Simulation summary

Task: estimate the r²SCAN result for a Ga atom (bonded to 4 O; 3.24 Å from the defect) at an O vacancy (charge 0; the missing O was bonded to 2 In and 1 Zn; nearest metals Zn at 1.7 Å, In at 1.8 Å, In at 2.3 Å, Ga at 3.2 Å and Ga at 3.2 Å) in amorphous phase of InGaZnO4 (270 K/ps quench) (remark: not checked against measurements; a learned potential made the glass; with the core hole its sign may differ).
Answer: initial-state gallium 1s core-electron binding energy minus its mean value in the film without defects -0.02 eV and change in the atom's initial-state Ga 1s binding energy on introducing the defect -0.01 eV